B3LYP predicts that Nd2Ti2O7 (space group P21) has an electronic permittivity of 4.62.